Calculated properties

When gaseous YCl2(OtBu) (name: (tert-butoxo)dichloroyttrium) is calculated with ωB97X-D3(BJ), the Y-Cl distance (center to ligand) is 2.467 Å, the Y-O distance is 1.977 Å, the Cl-Y-Cl angle is 124 degrees and the Cl-Y-O angle is 118 degrees.
When the band of the Ga-O stretch of O bonded to Al, Ga and In (mixed with the symmetric In-O stretch of O bonded to Al, Ga and In; one mode per cell) at the reacting site after the step O-H* + O-AlMe2* → (O)2AlMe* + CH4 (earlier: AlMe3 monomer binds at O-H and loses Me as CH4) on a-InGaZnO4 surface at a coverage of 6.9 OH/nm² (slab model with a cell area of 1.2 nm²) is calculated with r²SCAN+rVV10 (remark: one small patch, and a learned potential made the glass; the product may have lower forms), the mean length of the stretching bonds is 1.897 Å.